Simulation summary

ScPSe2S2 (P-1)
functional: r²SCAN+rVV10
mean Bader basin volume (Sc): 10.7 Å³
mean Bader basin volume (P): 12.4 Å³
mean Bader basin volume (Se): 33.0 Å³
mean Bader basin volume (S): 27.4 Å³